Simulation summary

| formula | space group | system | functional | remark | energy of formation [eV] |
|---|---|---|---|---|---|
| Sr-La-In compound SrLa₅In₆ | Immm | neutral interstitial indium, relative to the pure elements, supercell of 24 atoms | HSE06 | doubtful: it includes the strain energy of another functional's geometry | 1.5 |
| ordered RuCl₂.₅I₀.₅ | Amm2 | neutral chlorine vacancy (site 2 of 3), relative to the pure elements, supercell of 32 atoms | LDA | doubtful: it includes the strain energy of another functional's geometry | 3.5 |
| ordered CdS₀.₂₅Se₀.₅Te₀.₂₅ | Amm2 | neutral interstitial tellurium, relative to the pure elements, supercell of 32 atoms | r²SCAN | - | 1.8 |
| ordered In₀.₇₅Ga₀.₂₅P₀.₅Sb₀.₅ | R3m | neutral indium vacancy (next to 4 P), relative to the pure elements, supercell of 32 atoms | r2SCAN+D3(BJ) | - | 4.0 |
| AgMnBr3 | C2/m | neutral Ag vacancy, 30-atom cell, from the pure elements | PBEsol | - | 0.1 |
| Sr3Al2Hf3O12 | R3 | neutral Al vacancy (site 1 of 2), 40-atom cell, from the pure elements | vdW-DF2 | doubtful: it includes the strain energy of another functional's geometry | 11.5 |
| Cr2MoVO6 | R3 | neutral Cr vacancy (site 1 of 2), 40-atom cell, from the pure elements | HSE06 | doubtful: it includes the strain energy of another functional's geometry | 3.1 |
| Mg₃Y₃CuZnAl | P6̄ | neutral aluminum-on-magnesium antisite, relative to the pure elements, supercell of 27 atoms | r²SCAN | - | -0.6 |